Computed values

According to PBE+D3, orthorhombic KRbAu2O4 (space group Amm2, No. 38) ((001)-plane biaxial strain: -1%) (remark: doubtful: it relaxed to a cell whose proportions differ from the given one's by over 8%) has a strain energy per atom of 1.203 meV atom⁻¹ and an average in-plane stress (tensile positive) of -0.981 GPa.

According to DFT-PBEsol, a freestanding sheet of bismuth telluride (Bi2Te3) (-1% in-plane biaxial strain) has a strain energy per atom of 1.769 meV atom⁻¹ and an average in-plane stress σ_2D (+ tensile, − compressive) of -0.742 N/m.

According to PET-OMat-S (machine-learned potential), rhombohedral cobalt monogermanide (CoGe) (space group R-3m, No. 166) ((11-20)-plane biaxial strain: +1%) has a strain energy per atom of 1.616 meV atom⁻¹ and an average in-plane stress (tensile positive) of 2.036 GPa.

According to PET-OMat-S (machine-learned potential), tetragonal Li2CdSiSe4 (space group I-4, No. 82) ((001)-plane biaxial strain: +1.2%) has a strain energy per atom of 0.849 meV atom⁻¹ and an average in-plane stress (tensile positive) of 0.437 GPa.

According to PET-MAD-S 1.6+D3(BJ) (machine-learned potential), trigonal Mo4SSe7 (space group P3m1, No. 156) ((0001)-plane biaxial strain: +2%) has a strain energy per atom of 9.334 meV atom⁻¹ and an average in-plane stress (tensile positive) of 3.567 GPa.

At the GFN1-xTB (tight binding) level, InN (space group F-43m) (-3% biaxial strain in the (001) plane, other dimensions held) shows a strain energy per atom of 17.94 meV atom⁻¹ and an average in-plane stress (tensile positive) of -5.895 GPa.

According to DFT-PBE, tetragonal CdZnS2 (space group P-4m2, No. 115) ((001)-plane biaxial strain: -1.5%) has a strain energy per atom of 2.371 meV atom⁻¹ and an average in-plane stress (tensile positive) of -1.012 GPa.

At the EAM (force field) level, orthorhombic NiCu3 (space group Cmmm, No. 65) ((100)-plane biaxial strain: +2.4%) shows a strain energy per atom of 10.85 meV atom⁻¹ and an average in-plane stress (tensile positive) of 6.162 GPa.